Q: What does DFT (r2SCAN) give for orthorhombic InGaAlSb3(110) (Amm2) (film thickness 8.2 Å) (remark: doubtful: it includes the strain energy of another functional's geometry)?
A: The surface energy σ is 0.4 J m⁻².

Q: What does DFT (PBEsol) give for monoclinic SrV2O6(001) (C2/c) (film thickness 5.6 Å)?
A: The surface energy σ is 0.4 J m⁻².

Task: estimate the DFT (PBEsol) result for tetragonal PdPtGe(100) (P4/nmm) (film thickness 7.7 Å).
Answer: surface energy σ 1.5 J m⁻²

Task: estimate the hybrid DFT (HSE06) result for hexagonal Zr4C2TeSe(11-20) (P-6m2) (film thickness 8.7 Å) (remark: doubtful: it includes the strain energy of another functional's geometry).
Answer: surface energy σ 1.9 J m⁻²

Task: estimate the HISS+SOC result for cubic TiIrCuAl(110) (F-43m) (film thickness 8.5 Å) (remark: doubtful: it includes the strain energy of another functional's geometry).
Answer: surface energy σ 2.0 J m⁻²

Q: What does DFT (PBEsol) give for rhombohedral LiSbO3(11-20) (R-3c) (film thickness 5.2 Å)?
A: The surface energy σ is 1.3 J m⁻².

Task: estimate the DFT (PBEsol) result for hexagonal SrAs2O6(10-11) (P6_3/mcm) (film thickness 7.9 Å).
Answer: surface energy σ 0.8 J m⁻²

Task: estimate the DFT (r2SCAN) result for Hf2AlC MAX phase(10-10) (film thickness 14.0 Å).
Answer: surface energy σ 2.6 J m⁻²

Task: estimate the HISS result for trigonal Pd2CuIn(11-20) (P3m1) (film thickness 7.3 Å) (remark: doubtful: it includes the strain energy of another functional's geometry).
Answer: surface energy σ 0.8 J m⁻²

Task: estimate the DFT-LDA result for the (100) surface of Ba2OHI (C2/m) (12.2 Å film) (remark: doubtful: it includes the strain energy of another functional's geometry).
Answer: surface energy σ 0.4 J m⁻²

Task: estimate the SevenNet-0 (machine-learned potential) result for cubic CaLaPdAu(110) (F-43m) (film thickness 12.7 Å).
Answer: surface energy σ 0.4 J m⁻²

Task: estimate the DFT (PBEsol) result for monoclinic In2Te(001) (C2/m) (film thickness 12.4 Å).
Answer: surface energy σ 0.1 J m⁻²

Q: What does AM05 give for hexagonal BaCuSi(11-20) (P-6m2) (film thickness 8.2 Å) (remark: doubtful: it includes the strain energy of another functional's geometry)?
A: The surface energy σ is 0.9 J m⁻².

Task: estimate the DFT (PBEsol) result for tetragonal ordered Ba0.5Ca0.5(100) (P4/nmm) (film thickness 11.7 Å).
Answer: surface energy σ 0.4 J m⁻²

Task: estimate the AM05 result for the (110) surface of Sc5PdNi4 (P4/mmm) (6.7 Å film) (remark: doubtful: it includes the strain energy of another functional's geometry).
Answer: surface energy σ 1.6 J m⁻²

Q: What does rev-vdW-DF2 give for orthorhombic HfAuIn(001) (Cmcm) (film thickness 6.8 Å) (remark: doubtful: it includes the strain energy of another functional's geometry)?
A: The surface energy σ is 1.4 J m⁻².

Task: estimate the PET-OMat-S (machine-learned potential) result for the (101) surface of TaCo8 (I4/mmm) (9.6 Å film).
Answer: surface energy σ 2.6 J m⁻²

Task: estimate the r2SCAN+SOC result for tetragonal ScAuAg(110) (I4mm) (film thickness 7.4 Å) (remark: doubtful: it includes the strain energy of another functional's geometry).
Answer: surface energy σ 1.2 J m⁻²

Q: What does MEAM (force field) give for trigonal PtCu2(11-20) (P-3m1) (film thickness 8.0 Å)?
A: The surface energy σ is 1.7 J m⁻².

Task: estimate the PET-OMAD-S (machine-learned potential) result for trigonal Zn6S5Se(10-10) (P31m) (film thickness 5.7 Å).
Answer: surface energy σ 0.5 J m⁻²

Q: What does vdW-DF2 give for the (100) surface of Ga2BN3 (Imm2) (5.9 Å film) (remark: doubtful: it includes the strain energy of another functional's geometry)?
A: The surface energy σ is 1.4 J m⁻².

Q: What does r2SCAN+SOC give for the (11-20) surface of Ba2SnTe3 (P-3m1) (9.5 Å film) (remark: doubtful: it includes the strain energy of another functional's geometry)?
A: The surface energy σ is 0.4 J m⁻².

Q: What does r2SCAN+SOC give for monoclinic InGaBP3(010) (Cm) (film thickness 7.3 Å) (remark: doubtful: it includes the strain energy of another functional's geometry)?
A: The surface energy σ is 0.7 J m⁻².

Q: What does DFT (PBEsol) give for tetragonal V5CoPt4(110) (P4/mmm) (film thickness 3.8 Å)?
A: The surface energy σ is 2.8 J m⁻².

Q: What does PET-OMAD-S (machine-learned potential) give for B-Ta2O5(001) (C2/c) (film thickness 10.7 Å)?
A: The surface energy σ is 1.8 J m⁻².

Q: What does r2SCAN+SOC give for the (100) surface of K3F2Br (Immm) (10.7 Å film) (remark: doubtful: it includes the strain energy of another functional's geometry)?
A: The surface energy σ is 0.3 J m⁻².

Task: estimate the DFT (r2SCAN) result for tetragonal Fe5Co3(100) (I4/mmm) (film thickness 5.9 Å).
Answer: surface energy σ 2.7 J m⁻²

Q: What does DFT (r2SCAN) give for the (001) surface of Na3NbSe4 (I-43m) (11.0 Å film)?
A: The surface energy σ is 0.2 J m⁻².

Q: What does DFT (r2SCAN) give for orthorhombic K2CdO2(010) (Pbcn) (film thickness 12.3 Å)?
A: The surface energy σ is 0.6 J m⁻².

Q: What does PET-OMAD-S (machine-learned potential) give for monoclinic RhZn2Ga(010) (P2_1/m) (film thickness 8.3 Å)?
A: The surface energy σ is 1.3 J m⁻².

Task: estimate the hybrid DFT (HSE06) result for tetragonal ScTi4In5(110) (P4/mmm) (film thickness 8.5 Å) (remark: doubtful: it includes the strain energy of another functional's geometry).
Answer: surface energy σ 1.1 J m⁻²

Q: What does optB88-vdW give for orthorhombic ScRh6Ga5(010) (Cmmm) (film thickness 6.4 Å) (remark: doubtful: it includes the strain energy of another functional's geometry)?
A: The surface energy σ is 1.5 J m⁻².